First-principles data

crystal & space group & system & method & remark & result \\
\hline
orthorhombic In$_{2}$GaBBi$_{2}$Sb$_{2}$ & Pmm2 & - & DFT (LDA) & - & density of electronic states g(E) within roughly 0.2 eV on either side of the Fermi level 0.099 states/eV per atom \\
V2CuC & R3m & - & r²SCAN+SOC & - & density of electronic states g(E) within roughly 0.2 eV on either side of the Fermi level 0.895 states/eV per atom; average Fermi velocity 2.397 10⁵ m/s \\
rhombohedral Ca$_{2}$Cu$_{3}$Sb & R-3m & same cell size and shape as Ca$_{2}$Pd$_{3}$Sb & r²SCAN+D3(BJ) & - & density of electronic states g(E) within roughly 0.2 eV on either side of the Fermi level 0.477 states/eV per atom \\
orthorhombic NiAg$_{3}$ & Pmmm & - & DFT-PBEsol & - & density of electronic states g(E) within roughly 0.2 eV on either side of the Fermi level 0.527 states/eV per atom; average Fermi velocity 4.835 10⁵ m/s; G$_{Hill}$ 34.11 GPa; E$_{VRH}$ 94.51 GPa; Hill-averaged Poisson ratio 0.385; isotropic aggregate V$_{P}$ 4.167 km/s \\
MoAs & P-6m2 & - & DFT (r2SCAN) & - & density of electronic states g(E) within roughly 0.2 eV on either side of the Fermi level 0.429 states/eV per atom; average Fermi velocity 5.654 10⁵ m/s; orientationally averaged unscreened plasma frequency 4.968 eV; basal-plane Drude plasma energy ħω_p 4.692 eV; Drude plasma frequency for light polarized along c 5.479 eV; direction-averaged ρλ 12.83 10⁻¹⁶ Ω m² \\
CuGaO2 & I-42d & - & DFT-PBEsol & - & density of electronic states g(E) within roughly 0.2 eV on either side of the Fermi level 0.521 states/eV per atom; energy relative to the P63/mmc phase 175.4 meV per atom \\
tetragonal TiCd$_{2}$ & P4/nmm & - & vdW-DF-C09 & doubtful & density of electronic states g(E) within roughly 0.2 eV on either side of the Fermi level 0.595 states/eV per atom \\
TaMoSe2Te2 & P3m1 & +0.8% biaxial strain in the (0001) plane & DFT (LDA) & - & density of electronic states g(E) within roughly 0.2 eV on either side of the Fermi level 0.508 states/eV per atom \\
orthorhombic TaW$_{3}$Mo$_{4}$ & Pmmm & same cell size and shape as TaNb$_{3}$Mo$_{4}$ & AM05 & - & density of electronic states g(E) within roughly 0.2 eV on either side of the Fermi level 0.533 states/eV per atom \\
tetragonal FeCu$_{4}$S$_{4}$ & I-42m & under 4.5 GPa & DFT (r2SCAN) & - & density of electronic states g(E) within roughly 0.2 eV on either side of the Fermi level 0.296 states/eV per atom; spin polarisation near the Fermi level 95.52 %; largest local magnetic moment (spin contribution) 3.210 μ_B \\
cubic Zr$_{6}$ZnSn & Pm-3 & - & DFT-PBEsol & - & density of electronic states g(E) within roughly 0.2 eV on either side of the Fermi level 1.110 states/eV per atom; G$_{Hill}$ 55.97 GPa; E$_{VRH}$ 143.1 GPa; elastic stiffness constant C$_{11}$ 204.1 GPa; elastic stiffness constant C$_{12}$ 59.29 GPa; elastic stiffness constant C$_{44}$ 47.07 GPa \\
tetragonal Sc$_{3}$Au$_{2}$Pt & P4/mmm & - & DFT (r2SCAN) & - & density of electronic states g(E) within roughly 0.2 eV on either side of the Fermi level 0.600 states/eV per atom; orientationally averaged unscreened plasma frequency 5.522 eV; basal-plane Drude plasma energy ħω_p 6.078 eV; Drude plasma frequency for light polarized along c 4.194 eV; direction-averaged ρλ 10.48 10⁻¹⁶ Ω m²; in-plane ρλ product 8.936 10⁻¹⁶ Ω m² \\
orthorhombic W$_{2}$TaMo$_{3}$ & Cmm2 & - & DFT (LDA) & - & density of electronic states g(E) within roughly 0.2 eV on either side of the Fermi level 0.479 states/eV per atom \\
tetragonal V$_{2}$Se & P4/nmm & same cell size and shape as Ta$_{2}$Se & SCAN+rVV10 & - & density of electronic states g(E) within roughly 0.2 eV on either side of the Fermi level 0.856 states/eV per atom \\
tetragonal Sr$_{2}$NbO$_{4}$ & I4/mmm & under 10 GPa & TM & - & density of electronic states g(E) within roughly 0.2 eV on either side of the Fermi level 0.382 states/eV per atom \\
rhombohedral Ba$_{2}$RhCu$_{2}$ & R-3m & - & DFT (LDA) & - & density of electronic states g(E) within roughly 0.2 eV on either side of the Fermi level 0.758 states/eV per atom \\
tetragonal Mg$_{4}$LaCd & P4/mmm & - & hybrid DFT (HSE06) & - & density of electronic states g(E) within roughly 0.2 eV on either side of the Fermi level 0.491 states/eV per atom \\
Pd5InSe & P4/mmm & - & vdW-DF3-opt1 & - & density of electronic states g(E) within roughly 0.2 eV on either side of the Fermi level 0.498 states/eV per atom \\
cubic Sc$_{6}$Al$_{2}$CN & Fm-3m & - & WC & - & density of electronic states g(E) within roughly 0.2 eV on either side of the Fermi level 0.337 states/eV per atom \\
trigonal GaAl$_{3}$N$_{3}$As & P3m1 & same cell size and shape as GaAl$_{3}$N$_{3}$Sb & hybrid DFT (HSE06) & - & density of electronic states g(E) within roughly 0.2 eV on either side of the Fermi level 0.088 states/eV per atom \\
Ca2AuB & R3m & on the lattice of Ca2IrB & rSCAN & - & density of electronic states g(E) within roughly 0.2 eV on either side of the Fermi level 0.694 states/eV per atom \\
orthorhombic Mn$_{3}$Mo & Immm & - & DFT (r2SCAN) & doubtful & density of electronic states g(E) within roughly 0.2 eV on either side of the Fermi level 0.638 states/eV per atom; average Fermi velocity 3.179 10⁵ m/s; spin polarisation near the Fermi level -26.71 %; largest local magnetic moment (spin contribution) 3.376 μ_B \\
tetragonal SrRhSn & P4/nmm & under uniaxial strain of +3% in the [110] direction & DFT-PBEsol & - & density of electronic states g(E) within roughly 0.2 eV on either side of the Fermi level 0.840 states/eV per atom; elastic strain energy 4.580 meV per atom; longitudinal stress in uniaxial tension (+) or compression (−) 1.458 GPa \\
orthorhombic Sr$_{2}$Ru$_{2}$NiIrAs$_{4}$ & C222 & - & r²SCAN+SOC & - & density of electronic states g(E) within roughly 0.2 eV on either side of the Fermi level 0.551 states/eV per atom \\